Computed values

| crystal | space group | method | heat of formation [eV atom⁻¹] |
|---|---|---|---|
| Al2Zn2Ca | I4/mmm | r2SCAN | -0.3 |